Task: estimate the r²SCAN result for Sr2TiTaO6 (space group I4/m).
Answer: bulk modulus 176 GPa

Task: estimate the HSE result for Zn4H2SCl4 (space group I41/amd).
Answer: volume 23.7 Å³/atom

Task: estimate the HSE06+D3 result for SrCa2H6 (space group P-3m1).
Answer: magnetic moment 0.00 μB/atom

Q: What does HSE give for LiZnGaGeP2S2 (space group P2)?
A: The formation energy is -0.69 eV/atom.

Task: estimate the r²SCAN result for LiSiAsO5 (space group P-1).
Answer: volume 9.9 Å³/atom

Q: What does r²SCAN+rVV10 give for Bi3SbS6 (space group P21)?
A: The calculated band gap is 1.23 eV.

Q: What does r²SCAN give for gallium sesquioxide (space group C2/c)?
A: The formation energy is -2.06 eV/atom.
Experiment gives Ga2O3 (C2/m) a formation enthalpy of -1089 kJ/mol (298.15 K).

Q: What does r²SCAN give for Y2ZrBeB5 (space group P-6m2) (spin-orbit: if heavy)?
A: The logarithmic mean energy of the phonons that couple is 36.5 meV, the London penetration depth without defects in r2SCAN, with any correction for spin-orbit coupling is 51 nm, the coherence length without defects in r2SCAN, with any correction for spin-orbit coupling is 166 nm, the spread of the superconducting gap over the Fermi surface in r2SCAN, with any correction for spin-orbit coupling is 120 % and the product of λ and the phonons' mean square energy in r2SCAN, with any correction for spin-orbit coupling is 1107 meV².

Q: What does r²SCAN give for Y3Pd8Sb4 (space group Fm-3m)?
A: The spin polarisation of the current, negative for the minority spin is 0.00 %, the lowest plasma frequency of any direction is 2.42 eV, the highest plasma frequency of any direction is 2.42 eV, the resistivity times mean free path is 27.2 10⁻¹⁶ Ω m², the resistivity times mean free path, along the best axis is 27.2 10⁻¹⁶ Ω m² and the resistivity times mean free path, along the worst axis is 27.2 10⁻¹⁶ Ω m².

Task: estimate the r²SCAN result for Ni3PtZn4 (space group Pmmm).
Answer: volume 12.3 Å³/atom

Task: estimate the r²SCAN+rVV10 result for Y2MnTe7 (space group Cmcm).
Answer: density 6.16 g/cm³

Task: estimate the a thermal average over PBEsol's bands (fitted to HSE06's, with spin-orbit coupling) result for chalcopyrite beryllium silicon nitride (carriers: holes).
Answer: holes' conductivity mass on HSE06's bands 1.098 mₑ